First-principles data

r2SCAN+SOC gives the (100) surface of NbWMo (I4mm) (11.1 Å film) an average DOS within approximately ±0.2 eV of the Fermi level of 0.814 states/eV per atom.
LDA gives monoclinic Mg₂La₃In₄ (C2/m) an average DOS within approximately ±0.2 eV of the Fermi level of 0.627 states/eV per atom.